{"compound": "BaCdGeS4", "space_group": "Ama2", "method": "r2SCAN+rVV10", "formation energy per atom [eV atom⁻¹]": -1.2}
{"compound": "V6NiSi", "space_group": "Pm-3", "method": "r²SCAN", "formation energy per atom [eV atom⁻¹]": -0.3}